Zr2WNi (space group P4/mmm) by r²SCAN → interband ε2 (0.5 eV) 68, interband ε2 (0.75 eV) 60, interband ε2 (1 eV) 47, interband ε2 (1.25 eV) 33, interband ε2 (1.5 eV) 29, interband ε2 (2 eV) 25
trigonal GaCuTe2 (space group P3m1) by r2SCAN+rVV10 → formation energy -0.24 eV/atom [experiment: GaCuTe2 (I-42d): formation enthalpy -168.2 kJ/mol]
tetragonal Zn5PdMg2 (space group I4/mmm) by r²SCAN → colour CIELAB (L*) 91, colour CIELAB (a*) 1, colour CIELAB (b*) 3, colour CIELAB (C*) 3
SrCu3Ru4O12 (space group Im-3) by r²SCAN → bulk modulus 234 GPa